Simulation summary

- InGaZnO4 in a low-density amorphous state at 5.24 g/cm³, O atom (bonded to 2 In and 1 Zn; 2.51 Å from the defect) at interstitial H (charge -1; as a hydroxyl; nearest metals Ga at 2.4 Å, Zn at 2.5 Å, Zn at 2.5 Å, In at 2.6 Å and In at 3.1 Å): r2SCAN (remark: not checked against measurements; a learned potential made the glass; metals trap two of the electrons, and in HSE06 such forms are almost never as stable as charge +1; includes a lasting rearrangement of the glass; without the cell's charged background, about 0.2 eV higher per unit of positive charge; with the core hole its sign may differ) O 1s BE shift (initial state only) vs. mean O BE of the defect-free film -0.39 eV, O 1s binding energy shift without final-state effects, relative to the same atom in the absence of the defect -0.20 eV
- amorphous In-Ga-Zn oxide (In:Ga:Zn = 3:2:1), O atom (bonded to 2 In and 1 Ga; 3.81 Å from the defect) at interstitial H (charge +1; as a hydroxyl; nearest metals Ga at 2.4 Å, Ga at 2.7 Å, In at 2.8 Å, Ga at 3.1 Å and Ga at 3.4 Å): r2SCAN (remark: not checked against measurements; a learned potential made the glass; without the cell's charged background, about 0.2 eV higher per unit of positive charge; with the core hole its sign may differ) O 1s BE shift (initial state only) vs. mean O BE of the defect-free film -0.35 eV, O 1s binding energy shift without final-state effects, relative to the same atom in the absence of the defect -0.01 eV